* substitutional nitrogen on the selenium sublattice of a suspended 2H-WSe2 monolayer at 2% compressive biaxial strain: r2SCAN+rVV10 (remark: not checked against measurements) ΔH_f(q = 0) vs N2 gas and solid Se 0.94 eV